First-principles data

| Formula | Space group | System | Functional | Remark | Result |
|---|---|---|---|---|---|
| MnZn2InN | P4/mmm | on the lattice of MnCo2InN | DFT (PBEsol) | - | density of electronic states g(E) within roughly 0.2 eV on either side of the Fermi level 0.483 states/eV per atom |
| CrRu2ZnHg | Pmmn | - | DFT (PBEsol) | without LO-TO splitting | highest Γ-point phonon frequency 314 cm^-1 |
| Co3NiZr2 | R-3m | biaxial ε_∥ = +0.75%, (10-10) plane | r2SCAN meta-GGA | - | density of electronic states g(E) within roughly 0.2 eV on either side of the Fermi level 1.241 states/eV per atom; total energy per atom referenced to zero strain 1.704 meV per atom; average in-plane stress (tensile positive) 2.568 GPa |
| C20H20S2 | P-1 | - | HISS | - | calculated direct gap E_g,dir 3.632 eV |